GaOs$_{2}$Co$_{2}$ [Cm] by DFT-PBEsol -> mean interatomic distance between osmium and its 12 nearest neighbouring atoms 2.598 angstrom, mean interatomic distance between cobalt and its 12 nearest neighbouring atoms 2.587 angstrom